compound	symmetry	case	functional	remark	ionization potential [eV]
Ba2CdZnO2S2(11-20) surface	P3m1	10.2 Å film	DFT (r2SCAN)	-	4.59
BeZn4Se3Te2(1 0 0) surface	Imm2	6.1 Å film	DFT (r2SCAN)	-	5.51
Ca2CuFeO3S(1 0 0) surface	P4/nmm	7.5 Å film	DFT (r2SCAN)	-	3.85
W2Se3Te	-	free-standing 2D crystal	rSCAN	doubtful	5.30
K4H3F(1 0 0) surface	I4/mmm	11.0 Å film	hybrid DFT (HSE06)	-	4.47
In4P3As	-	film, in (11-20) orientation,, about 10 Å thick ({110} on the underlying cubic axes), with N for the outermost As	HSEsol	-	5.49
KScTi2O6	C2/c	(001) surface, 5.9 Å film	r2SCAN+D3(BJ)-ATM	-	6.09
Ag2SnSe3(0 1 0) surface	Fdd2	19.2 Å film	hybrid DFT (HSE06)	-	5.96
TlInF3	I4/mmm	(100) surface, 8.6 Å film	DFT-PBEsol	-	5.75
BaCu2P4	Fddd	(010) surface, 7.5 Å film	DFT-PBEsol	-	3.31
Mg2RuH6(1 1 1) surface	Fm-3m	7.6 Å film	DFT (r2SCAN)	-	5.45
MnZn2N3	Cmc21	(100) surface, 14.1 Å film	HSE03	not the ground state; doubtful: this k-mesh is coarse for a metal	5.15
ZrSeTe	-	sheet	hybrid DFT (HSE06)	doubtful	5.19
ZnGeO3	Pnma	(100) surface, 7.6 Å film	r2SCAN+SOC	-	6.85
TeSe2	-	Cl_Se defect in a sheet, 1 in 24	DFT (r2SCAN)	doubtful	5.44
CsO3	P21/c	(001) surface, 7.7 Å film	SOGGA	-	3.86
chalcopyrite InGaSb2(1 1 0) surface	-	13.4 Å film	WC	-	4.42
BaHAt(1 0 0) surface	P4/nmm	11.8 Å film	DFT-PBEsol	-	4.39
vacancy-ordered double perovskite Cs2TeCl6(1 1 1) surface	Fm-3m	12.0 Å film	DFT-PBEsol	-	6.03
Cs2HfCl4Br2(1 0 0) surface	C2/m	6.4 Å film	hybrid DFT (HSE06)	-	6.79
Be3N2	P63/mmc	(10-10) surface, 9.8 Å film	SCAN+rVV10	-	5.24
SrGeN2(0 0 1) surface	P21/c	13.1 Å film	r2SCAN+SOC	-	3.33
Sb2Te5	-	neutral Te vacancy (3-fold site) in a sheet, 35-atom cell	DFT (r2SCAN)	doubtful	4.85
GaAl3P2Sb2(0 1 0) surface	Cm	6.2 Å film	TM	-	5.30